compound & symmetry & functional & result \\
\hline
VPd5As & No. 123 & r²SCAN & log moment slope with log volume 0.57; hydrostatic bulk modulus 168 GPa \\
Ca2Rh2Ge & No. 15 & r²SCAN & reflectance (450 nm) 51 %; reflectance (550 nm) 52 %; reflectance (633 nm) 51 %; reflectance (650 nm) 51 % \\
Gd2MnSbO7 & No. 74 & r²SCAN+U & nearest neighbours (Mn–O) 1.95 Å; nearest neighbours (Sb–O) 1.97 Å; nearest neighbours (Gd–O) 2.22 Å \\
ordered LiTiPtGa0.5Al0.5 & No. 115 & r²SCAN & electron density of states mass 1.0 m_e; effective density of conduction states at 300 K 2.5e+19 per cm³; distance to the next conduction band 0.06 eV; hole mass 1.4 m_e; hole density of states mass 5.2 m_e; effective density of valence states at 300 K 3e+20 per cm³ \\
TlScVCl6 & No. 163 & r²SCAN+SOC & magnetic anisotropy constant -0.013 MJ/m³; magnetic anisotropy energy -0.021 meV per magnetic atom \\
ZnGa2TeS3 & No. 1 & HSE06 & calculated band gap 2.66 eV \\
Na2LiBN2 & No. 12 & HSE06 & calculated band gap 3.10 eV \\
C15H20O3 & P-1 & r²SCAN+rVV10 & hole mass (at 8° from the normal to the ac plane) 3.3 m_e; hole mass (along a) 15 m_e \\
SrLaAu2Ge2 & Imm2 & r²SCAN & resistivity times mean free path along worst axis 24.4 ×10⁻¹⁶ Ω m² \\
LiCaAl3N4 & No. 88 & HSE06 & calculated least direct gap 4.56 eV; calculated band gap with spin-orbit coupling 4.26 eV \\
CaAl2O4 & P63 & r²SCAN & gap slope with pressure 53.8 meV/GPa; calculated gap slope with log volume -4.38 eV; calculated least direct gap slope with log volume -4.38 eV; hydrostatic bulk modulus 81.3 GPa \\
FrRbSb3 & No. 69 & r²SCAN+rVV10 & formation energy -0.45 eV per atom \\